We ran r2SCAN+rVV10 on monoclinic (P21/c) Hf0.5Zr0.5O2 with Ti on 6.25% of the cation sites (clamped to the polar phase's (111) plane at -1% biaxial strain, in its own lowest orientation, one quasi-random Hf15Zr15Ti2O64 cell) (remark: the monoclinic phase is strongly distorted) and found that its average Bader charge of Ti is 2.36 e, its average Bader charge of Hf is 2.73 e, its average Bader charge of Zr is 2.69 e and its average Bader charge of O is -1.34 e.